Computed values

Crystal & Theory & Remark & Si-H distance in the transition state (breaking bond) [Å] & Magnitude of the transition state's imaginary frequency (rigid slab) [cm-1] & Net Bader charge on the adsorbate in the transition state [e] & Zero-point correction to the forward barrier [eV] \\
\hline
the reaction cyclo[CH(SiH3)CHCHCHCH]* → cyclo[CH(SiH2)CHCHCHCH]* + H* on Si-terminated PtSi(011) (axes b < a < c) & rev-vdW-DF2 & DFT didn't follow the whole path & 1.73 & 81 & -0.86 & -0.05 \\